First-principles data

MoTa2 [P-3m1, No. 164] by DFT-PBE => theoretical electronic band gap 0.00 eV
NaLaZrTiO6 [P2/m, No. 10] by DFT-r2SCAN => E_form -3.35 eV atom⁻¹